DFT results

| Crystal | Space group | Case | Functional | Remark | Work function [eV] |
|---|---|---|---|---|---|
| AlAsO4(1 0 0) slab | P21 | 8.9-Å-thick slab | DFT (r2SCAN) | doubtful: a missing or small moment may come from starting with too little spin, or none | 7.51 |